With GGA-PBEsol, we obtain for Al7P2As3Sb2 (R3m, #160) (-1.5% equibiaxial strain in (10-10)) an energy relative to the unstrained cell of 4.652 meV/atom and a mean in-plane stress, positive in tension of -2.113 GPa. With WC, we obtain for zinc-blende SiGe (F-43m, #216) (+1% equibiaxial strain in (111)) an energy relative to the unstrained cell of 2.531 meV/atom and a mean in-plane stress, positive in tension of 1.871 GPa.